Relaxed structures from a DFT study of interstitial Fe inside the layer in free-standing monolayer InSe

They can include metastable forms and reference structures, such as a clean host or a free molecule. Learned potentials proposed many of the starting structures, and made any amorphous part.

A slab (FeIn72Se72, net moment 2 μB), relaxed in HSE06:
145
Lattice="24.2335 0 0 -12.1167 20.9868 0 0 0 21" pbc="T T F"
Se 10.095 19.821 7.351
Se 4.06 2.345 7.587
Se 8.084 2.334 7.614
Se 12.111 2.333 7.615
Se 16.135 2.344 7.589
Se 0.03 2.384 7.599
Se 20.165 2.382 7.603
Se -2.02 5.836 7.592
Se 2.029 5.847 7.602
Se 6.062 5.835 7.616
Se 10.097 5.83 7.619
Se 14.132 5.834 7.616
Se 18.166 5.845 7.602
Se -4.039 9.329 7.605
Se 0.001 9.33 7.606
Se 4.039 9.328 7.611
Se 8.075 9.322 7.617
Se 12.118 9.321 7.616
Se 16.155 9.327 7.609
Se -6.056 12.823 7.603
Se -2.019 12.825 7.604
Se 2.018 12.824 7.606
Se 6.049 12.809 7.602
Se 10.097 12.8 7.588
Se 14.145 12.809 7.599
Se -8.073 16.32 7.586
Se -4.036 16.322 7.602
Se -0.001 16.322 7.604
Se 4.034 16.32 7.591
Se 8.049 16.272 7.602
Se 12.145 16.271 7.598
Se -10.038 19.822 7.595
Se -6.04 19.821 7.597
Se -2.019 19.822 7.607
Se 2.002 19.821 7.601
Se 6 19.822 7.604
In 0.039 0.024 8.722
In 20.156 0.022 8.729
In 10.098 17.444 8.725
In 4.086 0.025 8.859
In 8.086 0 8.866
In 12.109 0 8.868
In 16.109 0.026 8.864
In -2.019 3.515 8.867
In 2.065 3.526 8.862
In 6.068 3.504 8.866
In 10.097 3.5 8.873
In 14.127 3.504 8.868
In 18.13 3.526 8.865
In -4.037 6.997 8.857
In -0.002 6.997 8.857
In 4.043 7.003 8.871
In 8.08 6.995 8.875
In 12.115 6.994 8.875
In 16.152 7.002 8.87
In -6.058 10.494 8.861
In -2.019 10.495 8.86
In 2.019 10.494 8.863
In 6.055 10.487 8.872
In 10.097 10.482 8.868
In 14.14 10.486 8.869
In 8.077 13.938 8.864
In 12.118 13.938 8.861
In -8.076 13.992 8.852
In -4.038 13.991 8.857
In -0.001 13.991 8.86
In 4.037 13.992 8.857
In -10.083 17.482 8.862
In -6.058 17.487 8.851
In -2.019 17.488 8.859
In 2.019 17.487 8.856
In 6.044 17.481 8.868
Fe 10.101 19.821 9.827
In 4.012 0.01 11.651
In 16.181 0.011 11.656
In 2.016 3.47 11.655
In 6.055 3.496 11.666
In 10.097 3.497 11.672
In 14.14 3.496 11.668
In 18.178 3.471 11.657
In 22.215 3.488 11.657
In -4.035 6.988 11.657
In -0.004 6.988 11.657
In 4.033 6.99 11.67
In 8.077 6.996 11.674
In 12.117 6.996 11.673
In 16.162 6.99 11.67
In -6.059 10.493 11.659
In -2.019 10.492 11.659
In 2.02 10.493 11.662
In 6.06 10.502 11.671
In 10.097 10.498 11.668
In 14.134 10.502 11.668
In -8.083 13.999 11.652
In -4.04 13.992 11.656
In 0.001 13.992 11.659
In 4.044 13.998 11.658
In 8.1 14.008 11.656
In 12.095 14.009 11.654
In -6.067 17.49 11.651
In -2.02 17.49 11.658
In 2.028 17.49 11.656
In 6.067 17.494 11.657
In 14.127 17.495 11.651
In -4.047 20.984 11.666
In 0.007 20.984 11.668
In 10.098 17.851 11.81
In 8.391 20.807 11.811
In 11.803 20.805 11.809
Se -0.011 2.275 12.848
Se 20.207 2.276 12.849
Se 8.121 16.361 12.849
Se 12.075 16.362 12.846
Se -10.152 19.838 12.846
Se 6.113 19.839 12.849
Se 4.037 2.329 12.921
Se 8.075 2.329 12.919
Se 12.119 2.33 12.921
Se 16.157 2.331 12.924
Se -2.019 5.821 12.911
Se 2.009 5.81 12.907
Se 6.055 5.827 12.921
Se 10.097 5.829 12.927
Se 14.139 5.828 12.922
Se 18.185 5.811 12.908
Se -4.04 9.323 12.909
Se 0 9.322 12.91
Se 4.038 9.328 12.918
Se 8.078 9.331 12.922
Se 12.117 9.331 12.921
Se 16.157 9.329 12.916
Se -6.063 12.829 12.906
Se -2.02 12.826 12.911
Se 2.024 12.828 12.91
Se 6.07 12.844 12.909
Se 10.098 12.828 12.923
Se 14.125 12.845 12.905
Se -8.085 16.328 12.905
Se -4.044 16.327 12.905
Se 0.004 16.326 12.908
Se 4.046 16.327 12.911
Se -6.081 19.821 12.902
Se -2.02 19.82 12.914
Se 2.04 19.822 12.907
Se 10.095 19.821 13.649

A slab (FeIn72Se72, net moment 4 μB), relaxed in HSE06:
145
Lattice="24.2335 0 0 -12.1167 20.9868 0 0 0 21" pbc="T T F"
Se 7.978 16.281 7.517
Se 12.217 16.281 7.516
Se 4.048 2.335 7.643
Se 16.148 2.334 7.644
Se 6.058 5.83 7.649
Se 10.098 5.829 7.645
Se 14.137 5.83 7.649
Se 4.03 9.318 7.641
Se 8.074 9.324 7.633
Se 12.121 9.324 7.633
Se 16.166 9.318 7.641
Se -6.046 12.82 7.64
Se -2.019 12.824 7.649
Se 2.008 12.82 7.64
Se 6.033 12.8 7.624
Se 10.098 12.823 7.618
Se 14.162 12.8 7.623
Se -8.054 16.325 7.645
Se -4.032 16.324 7.649
Se -0.006 16.324 7.649
Se 4.016 16.325 7.646
Se 10.098 19.702 7.628
Se 0 2.332 7.692
Se 8.08 2.333 7.653
Se 12.115 2.333 7.653
Se 20.194 2.333 7.692
Se -2.019 5.822 7.655
Se 2.016 5.826 7.65
Se 18.179 5.826 7.65
Se -4.035 9.322 7.65
Se -0.003 9.322 7.65
Se -10.086 19.825 7.698
Se -6.052 19.823 7.651
Se -2.019 19.823 7.655
Se 2.014 19.823 7.651
Se 6.047 19.824 7.699
In 8.059 13.997 8.843
In 12.137 13.997 8.842
In 0.013 -0.002 8.888
In 4.07 0.017 8.919
In 8.081 0.003 8.909
In 12.114 0.003 8.909
In 16.125 0.016 8.92
In 20.182 -0.001 8.889
In -2.019 3.513 8.941
In 2.047 3.507 8.914
In 6.064 3.503 8.905
In 10.098 3.503 8.905
In 14.131 3.503 8.906
In 18.148 3.507 8.915
In -4.038 6.995 8.909
In -0.001 6.995 8.909
In 4.038 6.996 8.903
In 8.08 7 8.897
In 12.115 7 8.897
In 16.157 6.996 8.903
In -6.056 10.492 8.899
In -2.019 10.494 8.904
In 2.018 10.492 8.899
In 6.052 10.484 8.892
In 10.098 10.495 8.878
In 14.143 10.484 8.892
In -8.069 13.985 8.887
In -4.037 13.992 8.902
In -0.002 13.992 8.902
In 4.031 13.985 8.888
In 10.098 17.152 8.914
In 6.063 17.448 8.894
In 14.132 17.448 8.893
In -6.047 17.489 8.907
In -2.019 17.489 8.908
In 2.009 17.489 8.908
Fe 10.097 19.707 10.192
In 8.092 14.02 11.644
In 12.104 14.021 11.643
In 4.048 0.016 11.712
In 8.077 0.001 11.708
In 12.118 0.002 11.709
In 16.147 0.016 11.713
In -2.019 3.511 11.731
In 2.037 3.505 11.708
In 6.062 3.503 11.706
In 10.098 3.503 11.703
In 14.133 3.503 11.706
In 18.158 3.505 11.709
In -4.04 7 11.709
In 0.001 7 11.708
In 4.041 7.004 11.702
In 8.081 7.004 11.696
In 12.114 7.004 11.696
In 16.154 7.004 11.702
In -6.061 10.498 11.698
In -2.019 10.498 11.703
In 2.022 10.498 11.699
In 6.061 10.502 11.69
In 10.098 10.499 11.676
In 14.134 10.502 11.69
In -4.04 13.995 11.701
In 0.002 13.995 11.702
In 4.043 13.991 11.687
In 16.153 13.991 11.686
In -6.058 17.493 11.705
In -2.019 17.49 11.707
In 2.02 17.493 11.705
In 6.081 17.474 11.692
In 14.114 17.474 11.691
In 10.098 17.647 11.912
In 8.199 20.92 11.881
In 11.996 20.919 11.879
Se 8.083 9.337 12.942
Se 12.112 9.337 12.942
Se -6.063 12.83 12.95
Se 6.075 12.839 12.923
Se 10.098 12.842 12.902
Se 14.121 12.84 12.922
Se -8.083 16.324 12.94
Se 4.045 16.324 12.941
Se -10.09 19.812 12.939
Se 6.052 19.811 12.94
Se 0.015 2.348 12.953
Se 4.047 2.341 12.973
Se 8.08 2.336 12.958
Se 12.115 2.336 12.959
Se 16.148 2.341 12.973
Se 20.181 2.349 12.954
Se -2.019 5.845 12.972
Se 2.023 5.837 12.96
Se 6.062 5.837 12.953
Se 10.098 5.836 12.953
Se 14.133 5.837 12.953
Se 18.172 5.837 12.96
Se -4.041 9.334 12.955
Se 0.002 9.334 12.955
Se 4.043 9.335 12.951
Se 16.152 9.336 12.951
Se -2.019 12.83 12.955
Se 2.024 12.829 12.95
Se -4.04 16.325 12.959
Se 0.001 16.325 12.96
Se 8.074 16.311 12.975
Se 12.121 16.311 12.975
Se -6.058 19.823 12.965
Se -2.019 19.823 12.961
Se 2.02 19.823 12.966
Se 10.098 19.966 13.484

A slab (FeIn72Se72, net moment 2 μB), relaxed in HSE06:
145
Lattice="24.2335 0 0 -12.1167 20.9868 0 0 0 21" pbc="T T F"
Se 0.016 2.381 7.795
Se 20.179 2.38 7.795
Se 8.039 16.279 7.795
Se 12.155 16.279 7.795
Se -10.043 19.804 7.795
Se 6.005 19.804 7.795
Se 4.04 2.329 7.881
Se 8.08 2.33 7.87
Se 12.115 2.33 7.87
Se 16.155 2.329 7.881
Se -2.019 5.827 7.873
Se 2.03 5.842 7.859
Se 6.062 5.827 7.87
Se 10.098 5.826 7.873
Se 14.133 5.827 7.87
Se 18.165 5.841 7.859
Se -4.038 9.328 7.861
Se 0 9.328 7.861
Se 4.039 9.324 7.865
Se 8.079 9.321 7.871
Se 12.116 9.321 7.871
Se 16.156 9.324 7.865
Se -6.055 12.82 7.861
Se -2.019 12.821 7.863
Se 2.016 12.82 7.861
Se 6.05 12.805 7.86
Se 10.097 12.821 7.882
Se 14.144 12.805 7.86
Se -8.076 16.319 7.873
Se -4.036 16.317 7.86
Se -0.003 16.317 7.86
Se 4.038 16.319 7.873
Se -6.039 19.818 7.859
Se -2.019 19.817 7.865
Se 2.001 19.818 7.859
Se 10.097 19.816 7.863
In 0.152 0.085 9.055
In 20.043 0.083 9.054
In 2.017 3.511 9.116
In 6.064 3.497 9.125
In 10.098 3.496 9.127
In 14.131 3.497 9.126
In 18.178 3.51 9.117
In 22.214 3.475 9.096
In 0.006 6.997 9.114
In 4.044 6.997 9.123
In 8.079 6.991 9.127
In 12.116 6.991 9.127
In 16.151 6.997 9.123
In 20.189 6.997 9.114
In -6.058 10.49 9.118
In -2.019 10.491 9.117
In 2.019 10.49 9.118
In 6.056 10.483 9.123
In 10.097 10.484 9.126
In 14.139 10.483 9.123
In -4.038 13.987 9.116
In -0.001 13.987 9.116
In 4.038 13.98 9.115
In 8.062 13.982 9.118
In 12.132 13.982 9.117
In 16.157 13.98 9.114
In 10.097 17.311 9.051
In -6.05 17.488 9.114
In -2.019 17.484 9.117
In 2.012 17.488 9.114
In 6.075 17.495 9.096
In 14.12 17.495 9.095
In -8.065 20.972 9.116
In -4.032 20.984 9.122
In -0.006 20.984 9.122
In 4.026 20.972 9.117
Fe 10.099 19.818 10.202
In 0.201 0.111 11.84
In 19.993 0.111 11.84
In 10.096 17.253 11.837
In 2.007 3.504 11.919
In 6.06 3.495 11.923
In 10.098 3.495 11.926
In 14.135 3.495 11.924
In 18.189 3.504 11.919
In 22.214 3.481 11.898
In 0.005 6.998 11.912
In 4.042 6.995 11.921
In 8.078 6.992 11.927
In 12.117 6.992 11.927
In 16.153 6.995 11.922
In 20.19 6.998 11.912
In -6.057 10.49 11.918
In -2.019 10.49 11.916
In 2.019 10.49 11.918
In 6.058 10.486 11.922
In 10.097 10.488 11.924
In 14.137 10.486 11.922
In -4.038 13.987 11.915
In 0 13.987 11.915
In 4.037 13.981 11.912
In 8.063 13.995 11.92
In 12.131 13.995 11.92
In 16.158 13.98 11.912
In -6.05 17.487 11.912
In -2.019 17.484 11.917
In 2.012 17.487 11.912
In 6.07 17.492 11.899
In 14.126 17.492 11.898
In -8.076 20.967 11.919
In -4.035 20.984 11.921
In -0.004 20.984 11.921
In 4.037 20.966 11.919
Se 10.097 19.816 12.744
Se -2.019 5.821 13.145
Se -8.082 16.322 13.145
Se 4.043 16.322 13.145
Se 4.03 2.323 13.157
Se 8.077 2.328 13.179
Se 12.118 2.327 13.179
Se 16.165 2.323 13.157
Se -0.011 2.356 13.203
Se 20.207 2.354 13.203
Se 2.022 5.835 13.175
Se 6.058 5.826 13.179
Se 10.097 5.826 13.181
Se 14.137 5.826 13.179
Se 18.174 5.834 13.175
Se -4.037 9.325 13.171
Se -0.001 9.325 13.171
Se 4.037 9.325 13.176
Se 8.078 9.325 13.179
Se 12.117 9.325 13.179
Se 16.158 9.325 13.176
Se -6.056 12.822 13.171
Se -2.019 12.822 13.17
Se 2.018 12.822 13.171
Se 6.052 12.816 13.175
Se 10.097 12.833 13.158
Se 14.143 12.817 13.175
Se -4.038 16.318 13.171
Se -0.001 16.318 13.171
Se 8.049 16.317 13.204
Se 12.145 16.318 13.202
Se -10.078 19.793 13.204
Se -6.05 19.815 13.174
Se -2.019 19.815 13.175
Se 2.011 19.814 13.175
Se 6.041 19.793 13.205

A slab (FeIn72Se72, charge -1, net moment 1 μB), relaxed in r2SCAN+rVV10:
145
Lattice="24.0428 0 0 -12.0214 20.8217 0 0 0 21" pbc="T T F"
Se 10.02 19.633 7.213
Se -0.001 2.285 8.142
Se 20.04 2.284 8.142
Se -2.002 5.781 8.148
Se 4.012 2.306 8.154
Se 8.015 2.312 8.159
Se 12.023 2.313 8.159
Se 16.026 2.306 8.154
Se 2.002 5.769 8.159
Se 6.013 5.783 8.159
Se 10.019 5.786 8.158
Se 14.026 5.783 8.158
Se 18.036 5.769 8.158
Se -4.008 9.253 8.162
Se 0.004 9.253 8.162
Se 4.013 9.26 8.164
Se 8.018 9.263 8.164
Se 12.021 9.263 8.164
Se 16.026 9.26 8.164
Se -6.016 12.731 8.171
Se -2.002 12.727 8.169
Se 2.012 12.731 8.171
Se 6.031 12.75 8.177
Se 10.019 12.737 8.159
Se 14.008 12.75 8.176
Se -8.029 16.208 8.179
Se -4.011 16.2 8.175
Se 0.007 16.2 8.175
Se 4.025 16.208 8.179
Se 8.056 16.242 8.204
Se 11.982 16.242 8.206
Se -10.066 19.685 8.177
Se -6.037 19.669 8.186
Se -2.002 19.663 8.166
Se 2.033 19.67 8.186
Se 6.061 19.684 8.177
In 10.019 17.805 9.218
In 8.39 20.64 9.159
In 11.649 20.64 9.16
In 3.945 0 9.447
In 16.093 0 9.447
In 1.982 3.43 9.421
In 18.056 3.43 9.421
In 22.041 3.434 9.399
In 6.003 3.465 9.432
In 10.019 3.469 9.431
In 14.035 3.465 9.431
In -4.001 6.926 9.427
In -0.003 6.926 9.427
In 4 6.935 9.428
In 8.014 6.946 9.431
In 12.025 6.946 9.431
In 16.039 6.935 9.427
In -6.01 10.412 9.436
In -2.002 10.406 9.434
In 2.006 10.413 9.437
In 6.017 10.431 9.436
In 10.019 10.434 9.437
In 14.022 10.432 9.435
In -8.025 13.898 9.444
In -4.01 13.883 9.442
In 0.006 13.884 9.442
In 4.021 13.898 9.445
In 8.044 13.935 9.446
In 11.995 13.934 9.446
In -6.027 17.352 9.45
In -2.002 17.352 9.444
In 2.023 17.352 9.45
In 6.049 17.386 9.449
In 13.99 17.386 9.448
In -4.017 20.819 9.434
In 0.013 20.819 9.434
Fe 10.019 19.758 11.038
In 4.017 -0.001 12.23
In 16.022 -0.001 12.23
In 22.04 3.403 12.181
In 2.013 3.462 12.201
In 6.011 3.469 12.216
In 10.019 3.472 12.215
In 14.027 3.469 12.216
In 18.025 3.461 12.2
In -0.008 6.915 12.212
In 4.005 6.94 12.212
In 8.015 6.945 12.215
In 12.024 6.945 12.214
In 16.033 6.939 12.211
In 20.046 6.915 12.212
In -6.005 10.402 12.221
In -2.002 10.399 12.219
In 2.001 10.402 12.221
In 6.013 10.421 12.22
In 10.019 10.424 12.222
In 14.026 10.421 12.219
In -8.015 13.883 12.229
In -4.007 13.876 12.227
In 0.003 13.876 12.227
In 4.011 13.883 12.229
In 8.028 13.892 12.226
In 12.011 13.891 12.226
In -6.019 17.344 12.234
In -2.002 17.347 12.229
In 2.014 17.344 12.234
In -10.025 17.361 12.231
In 6.02 17.36 12.232
In -4.001 20.819 12.218
In -0.003 20.819 12.218
In 10.018 17.494 12.267
In 7.984 20.713 12.305
In 12.056 20.715 12.306
Se 0.028 2.295 13.46
Se 4.017 2.32 13.5
Se 8.019 2.315 13.491
Se 12.019 2.315 13.491
Se 16.021 2.321 13.5
Se 20.01 2.294 13.46
Se -2.003 5.735 13.473
Se 2.009 5.778 13.485
Se 6.014 5.786 13.488
Se 10.019 5.787 13.489
Se 14.025 5.786 13.487
Se 18.03 5.778 13.484
Se -4.003 9.235 13.489
Se -0.002 9.234 13.49
Se 4.011 9.252 13.491
Se 8.016 9.255 13.492
Se 12.023 9.255 13.492
Se 16.027 9.252 13.491
Se -6.008 12.713 13.499
Se -2.002 12.713 13.497
Se 2.003 12.713 13.5
Se 6.017 12.726 13.501
Se 10.019 12.72 13.516
Se 14.022 12.726 13.501
Se -8.013 16.185 13.513
Se -4.004 16.188 13.504
Se 0 16.188 13.504
Se 4.008 16.185 13.513
Se 8.033 16.199 13.488
Se 12.005 16.199 13.487
Se -5.993 19.665 13.501
Se -2.002 19.664 13.499
Se 1.988 19.665 13.5
Se -9.938 19.642 13.572
Se 5.934 19.642 13.573
Se 10.021 19.724 13.787

A slab (FeIn72Se72, charge -1, net moment 3 μB), relaxed in r2SCAN+rVV10:
145
Lattice="24.0428 0 0 -12.0214 20.8217 0 0 0 21" pbc="T T F"
Se -9.834 19.571 7.555
Se -0.01 2.363 7.748
Se 4.033 2.304 7.793
Se 8.047 2.319 7.804
Se 12.054 2.316 7.845
Se -2.005 5.788 7.836
Se 2.017 5.818 7.822
Se 6.031 5.795 7.809
Se 10.043 5.794 7.834
Se 4.028 9.273 7.831
Se 8.032 9.27 7.842
Se -5.993 12.706 7.844
Se 14.031 12.725 7.848
Se -7.984 16.164 7.827
Se -3.968 16.172 7.823
Se -5.923 19.643 7.769
Se -1.949 19.656 7.823
Se 16.058 2.297 7.917
Se 14.049 5.78 7.871
Se 18.049 5.772 7.898
Se -3.999 9.237 7.878
Se 16.039 9.249 7.867
Se 0.011 9.252 7.855
Se 12.035 9.262 7.854
Se -1.984 12.712 7.851
Se 2.023 12.729 7.855
Se 6.032 12.744 7.861
Se 10.028 12.746 7.866
Se 0.034 16.189 7.856
Se 4.046 16.211 7.912
Se 8.03 16.234 7.927
Se 12.021 16.208 7.867
Se 2.058 19.665 7.893
Se 6.084 19.678 7.924
Se 20.051 2.286 7.997
Se 10.138 19.715 8.013
In 1.994 3.456 9.037
In -7.986 20.769 9.017
In 0.396 0.033 9.07
In 12.053 0.001 9.121
In 6.024 3.467 9.068
In 10.037 3.473 9.099
In -0.007 6.922 9.117
In 4.025 6.948 9.093
In 8.027 6.946 9.099
In 12.038 6.947 9.125
In -5.998 10.406 9.14
In -1.99 10.401 9.134
In 2.019 10.407 9.118
In 6.025 10.423 9.119
In 10.031 10.429 9.126
In 14.036 10.421 9.132
In -7.997 13.872 9.119
In -3.992 13.871 9.116
In 0.015 13.875 9.129
In 4.024 13.881 9.145
In 12.042 13.904 9.137
In -5.98 17.348 9.074
In -1.982 17.347 9.108
In -9.982 17.408 9.06
In -3.967 20.819 9.072
In -1.941 3.458 9.182
In 14.044 3.464 9.15
In 18.044 3.472 9.208
In -3.972 6.918 9.16
In 16.048 6.94 9.153
In 8.029 13.905 9.154
In 2.022 17.35 9.158
In 6.036 17.394 9.214
In 10.058 17.384 9.203
In 4.077 20.798 9.189
In 20.13 0.008 9.339
In 22.652 0.519 11.337
Fe 1.233 0.573 11.579
In 2.014 3.407 11.83
In 6.031 3.477 11.85
In -8.001 20.8 11.835
In 8.019 0.004 11.853
In 11.986 0.003 11.901
In 10.025 3.478 11.883
In 14.021 3.471 11.933
In -0.006 6.91 11.908
In 4.014 6.93 11.874
In 8.024 6.949 11.883
In 12.03 6.952 11.909
In 16.034 6.954 11.937
In -6.012 10.424 11.922
In -1.997 10.398 11.918
In 2.007 10.39 11.901
In 6.011 10.403 11.903
In 10.028 10.433 11.91
In 14.027 10.436 11.917
In 3.995 13.849 11.926
In -8.021 13.905 11.899
In -4.009 13.876 11.901
In -0.005 13.866 11.913
In 8.002 13.883 11.936
In 12.027 13.932 11.919
In -2.014 17.346 11.893
In 1.978 17.336 11.941
In -6.015 17.353 11.858
In -10.042 17.5 11.857
In -1.991 3.516 11.974
In 18.012 3.482 11.985
In -3.991 6.934 11.95
In 5.967 17.34 12.009
In 9.978 17.399 11.986
In 3.942 20.793 11.979
In 7.703 20.712 12.126
Se 4.058 2.309 13.121
Se 8.023 2.313 13.139
Se 2.027 5.741 13.12
Se 6.026 5.781 13.146
Se -8.038 16.235 13.113
Se -5.993 19.669 13.121
Se 0.06 2.274 13.189
Se 12.003 2.315 13.185
Se 15.994 2.306 13.235
Se 20.004 2.324 13.241
Se 10.02 5.788 13.166
Se 14.021 5.793 13.199
Se 18.026 5.814 13.235
Se 0.011 9.235 13.178
Se 4.013 9.233 13.172
Se -4.01 9.268 13.198
Se 8.025 9.255 13.171
Se 12.026 9.265 13.186
Se 16.023 9.275 13.2
Se -6.017 12.742 13.184
Se -2.011 12.716 13.186
Se 1.987 12.693 13.192
Se 6.002 12.698 13.201
Se 10.031 12.74 13.191
Se 14.026 12.747 13.188
Se 3.951 16.139 13.227
Se -4.021 16.195 13.159
Se -0.034 16.175 13.193
Se 7.985 16.162 13.243
Se 12.053 16.247 13.168
Se 1.911 19.649 13.217
Se -10.009 19.734 13.183
Se -2.032 19.661 13.165
Se -1.994 5.836 13.28
Se 9.832 19.637 13.313
Se 5.748 19.557 13.445

A slab (FeIn72Se72, charge -1, net moment 1 μB), relaxed in r2SCAN+rVV10:
145
Lattice="24.0428 0 0 -12.0214 20.8217 0 0 0 21" pbc="T T F"
Se 12.023 2.317 7.848
Se 16.027 2.318 7.847
Se -0.009 2.362 7.771
Se 4.016 2.363 7.772
Se -2.012 5.799 7.838
Se 6.02 5.8 7.838
Se 10.02 5.787 7.848
Se 18.03 5.787 7.848
Se -4.007 9.256 7.846
Se 0 9.26 7.839
Se 4.006 9.26 7.839
Se 8.015 9.256 7.846
Se 12.022 9.254 7.847
Se 16.028 9.255 7.847
Se -6.004 12.713 7.838
Se -2.001 12.726 7.839
Se 2.003 12.727 7.842
Se 6.008 12.726 7.839
Se 10.011 12.713 7.837
Se -7.98 16.166 7.773
Se 0.001 16.195 7.84
Se 4.004 16.195 7.839
Se 11.985 16.167 7.773
Se -5.965 19.653 7.774
Se -1.988 19.669 7.838
Se 2.004 19.668 7.847
Se 5.996 19.669 7.838
Se 9.973 19.651 7.771
Se 8.01 2.313 7.869
Se 20.039 2.314 7.867
Se 2.004 5.787 7.856
Se 14.025 5.786 7.852
Se 14.025 12.732 7.869
Se -4.008 16.198 7.858
Se 8.014 16.197 7.857
Se -10.011 19.669 7.908
In 12.025 0.004 9.124
In 16.025 0.004 9.124
In 4.171 0.098 9.088
In 23.882 0.094 9.084
In 2.003 3.447 9.096
In -1.99 3.485 9.118
In 5.997 3.487 9.119
In 10.022 3.475 9.126
In 14.025 3.472 9.126
In 18.028 3.475 9.125
In -4.01 6.945 9.123
In -0.006 6.948 9.116
In 4.013 6.948 9.116
In 8.018 6.946 9.124
In 12.021 6.943 9.126
In 16.029 6.944 9.126
In -6.01 10.409 9.123
In -2.002 10.415 9.118
In 2.003 10.414 9.117
In 6.009 10.414 9.118
In 10.017 10.409 9.123
In 14.025 10.408 9.125
In -7.995 13.889 9.119
In -4.006 13.876 9.117
In 0 13.884 9.117
In 4.007 13.884 9.117
In 8.014 13.876 9.116
In 12.002 13.889 9.118
In 14.024 17.168 9.087
In -6.034 17.367 9.098
In -1.997 17.358 9.117
In 2.003 17.352 9.118
In 6.003 17.357 9.116
In 10.04 17.367 9.098
In -4.001 20.805 9.12
In 8.01 20.806 9.118
Fe -10.023 19.666 10.23
In 4.215 0.125 11.842
In 23.826 0.128 11.837
In 14.024 17.107 11.841
In 12.023 0.003 11.911
In 16.026 0.004 11.91
In -1.984 3.488 11.911
In 2.003 3.453 11.887
In 5.991 3.489 11.911
In 10.019 3.474 11.911
In 14.025 3.473 11.914
In 18.031 3.473 11.91
In -4.009 6.945 11.91
In -0.007 6.949 11.902
In 4.014 6.949 11.902
In 8.016 6.945 11.911
In 12.021 6.943 11.914
In 16.028 6.944 11.914
In -6.011 10.411 11.91
In -2.003 10.415 11.906
In 2.003 10.414 11.904
In 6.009 10.414 11.906
In 10.017 10.41 11.91
In 14.025 10.412 11.91
In -7.99 13.893 11.911
In -4.006 13.875 11.903
In 0 13.883 11.904
In 4.006 13.883 11.904
In 8.013 13.876 11.902
In 11.997 13.893 11.91
In -6.032 17.365 11.889
In -1.997 17.358 11.903
In 2.003 17.352 11.906
In 6.002 17.357 11.902
In 10.036 17.365 11.889
In -4.003 20.8 11.912
In 8.01 20.8 11.911
Se -10.021 19.666 12.727
Se 0.012 2.347 13.227
Se 3.994 2.346 13.227
Se 8.001 2.309 13.161
Se 12.02 2.316 13.189
Se 16.03 2.316 13.189
Se 20.048 2.309 13.161
Se -2.006 5.799 13.192
Se 2.003 5.779 13.153
Se 6.013 5.799 13.192
Se 10.017 5.786 13.189
Se 14.025 5.787 13.189
Se 18.033 5.786 13.188
Se -4.006 9.258 13.184
Se 0.001 9.259 13.182
Se 4.005 9.259 13.182
Se 8.012 9.258 13.184
Se 12.021 9.258 13.189
Se 16.028 9.258 13.189
Se -6.001 12.718 13.193
Se -2.001 12.728 13.183
Se 2.003 12.727 13.18
Se 6.008 12.728 13.182
Se 10.008 12.718 13.191
Se 14.024 12.742 13.159
Se -7.984 16.193 13.229
Se -4.016 16.202 13.152
Se 0 16.195 13.182
Se 4.006 16.195 13.182
Se 8.021 16.201 13.153
Se 11.988 16.192 13.228
Se -5.993 19.643 13.226
Se 9.998 19.642 13.227
Se -1.992 19.663 13.194
Se 2.003 19.665 13.184
Se 5.998 19.663 13.191
